When InCoSr$_3$O$_6$ [R$\bar{3}$c, no. 167] is calculated with r²SCAN+U, the static dielectric constant κ is 12.1.
When Cr$_3$CuO$_8$ [C2/m, no. 12] is calculated with r²SCAN+U and PBEsol+U, the static dielectric constant κ is 16.8.